Compound & Symmetry & Case & Functional & Remark & γ$_{surf}$ [J/m2] \\
\hline
(11-20)-oriented Pt$_{2}$PdNi$_{3}$ surface & P3m1, #156 & 4.0 Å film & PET-OMat-S (machine-learned potential) & - & 1.95 \\
(101)-oriented Fe$_{6}$Co$_{2}$N surface & I4/mmm, #139 & 8.2 Å film & GGA-PBEsol & - & 2.74 \\
(110)-oriented Sn$_{2}$HgS$_{3}$ surface & I4/mmm, #139 & 11.5 Å film & DFT-LDA & doubtful: it includes the strain energy of another functional's geometry & 0.26 \\
Pb2SeTe & Pmn21 & (010) surface, 12.6 Å film & HSEsol & doubtful: it includes the strain energy of another functional's geometry & 0.20 \\
(010)-oriented Pt$_{5}$NiGe$_{4}$ surface & Amm2, #38 & 6.9 Å film & GGA-PBEsol & - & 1.30 \\
(11-20)-oriented BeCd$_{2}$ZnS$_{4}$ surface & R3m, #160 & 3.8 Å film & HSE & - & 0.22 \\
(100)-oriented HgZnTe$_{2}$ surface & Pmn2$_{1}$, #31 & 6.6 Å film & r²SCAN+rVV10 & - & 0.34 \\
Sr2BiI & R-3m & (11-20) surface, 9.7 Å film & vdW-DF3-opt1 & doubtful: it includes the strain energy of another functional's geometry & 0.60 \\
(010)-oriented In$_{3}$BAs$_{2}$Sb$_{2}$ surface & Cm, #8 & 4.2 Å film & r²SCAN+D4 & doubtful: it includes the strain energy of another functional's geometry & 0.48 \\
(100)-oriented CrRu$_{2}$ surface & C2/m, #12 & 9.3 Å film & r²SCAN+rVV10 & - & 3.26 \\
(10-10)-oriented Sr$_{2}$Ag$_{6}$Sn surface & P-3m1, #164 & 10.3 Å film & vdW-DF2 & doubtful: it includes the strain energy of another functional's geometry & 0.49 \\
(001)-oriented YIrGa surface & Pnma, #62 & 11.5 Å film & GGA-PBEsol & - & 1.65 \\
ScInZnSe3 & P21/m & (001) surface, 9.7 Å film & PET-OMat-S (machine-learned potential) & - & 0.32 \\
(110)-oriented Ca$_{2}$Ni$_{3}$O$_{8}$ surface & C2/m, #12 & 10.0 Å film & DFT-LDA & doubtful: it includes the strain energy of another functional's geometry & 1.37 \\
(11-20)-oriented Co$_{2}$AuCu$_{3}$Sn$_{6}$ surface & P312, #149 & 7.0 Å film & DFT-LDA & doubtful: it includes the strain energy of another functional's geometry & 1.11 \\
(110)-oriented RbIn$_{4}$I$_{5}$ surface & I4/m, #87 & 7.7 Å film & r²SCAN & - & 0.09 \\
CuPdBiSe3 & P212121 & (010) surface, 7.9 Å film & GGA-PBEsol & - & 0.58 \\
(100)-oriented BaAu$_{2}$P$_{4}$ surface & Fddd, #70 & 8.2 Å film & rev-vdW-DF2 & doubtful: it includes the strain energy of another functional's geometry & 1.08 \\
(100)-oriented CuAl2-type AgIn$_{2}$ surface & - & 10.2 Å film & vdW-DF-cx & doubtful: it includes the strain energy of another functional's geometry & 0.90 \\
(0001)-oriented Mn$_{3}$Co surface & P6$_{3}$/mmc, #194 & 7.8 Å film & HSE & doubtful: it includes the strain energy of another functional's geometry & 2.92 \\
(10-11)-oriented Cu$_{2}$Sb$_{3}$ surface & R-3c, #167 & 11.2 Å film & OFR2 & doubtful: it includes the strain energy of another functional's geometry & 0.61 \\
(110)-oriented Ir$_{2}$Co$_{2}$NiAl$_{5}$ surface & P2/m, #10 & 5.3 Å film & PET-OMat-S (machine-learned potential) & - & 2.35 \\
(110)-oriented InGaAsSb surface & P4mm, #99 & 8.1 Å film & TM & doubtful: it includes the strain energy of another functional's geometry & 0.38 \\
(11-20)-oriented Ag$_{2}$Cu$_{4}$Al surface & R3m, #160 & 6.8 Å film & r²SCAN+D3(BJ)-ATM & doubtful: it includes the strain energy of another functional's geometry & 1.39 \\